We ran DFT (r2SCAN) on KAgH3 in Pm-3m and found that its energy of formation is -0.01 eV/atom.

When Sn2Ta2O7 in Cc is calculated with DFT (r2SCAN), the energy of formation is -2.41 eV/atom.

When MgSnSe2 in R-3m is calculated with r2SCAN+rVV10, the energy of formation is -0.89 eV/atom.

We ran DFT (r2SCAN) on Na2Li4Au3In3 in I-4m2 and found that its energy of formation is -0.42 eV/atom.